DFT results

AlY<sub>6</sub>Te<sub>5</sub> (C2/m, monoclinic) by r2SCAN+rVV10 -> Im ε<sub>inter</sub> at ħω = 0.5 eV 18, Im ε<sub>inter</sub> at ħω = 0.75 eV 9.3, Im ε<sub>inter</sub> at ħω = 1 eV 6.3, Im ε<sub>inter</sub> at ħω = 1.25 eV 8.8, Im ε<sub>inter</sub> at ħω = 1.5 eV 7.9, Im ε<sub>inter</sub> at ħω = 2 eV 7.6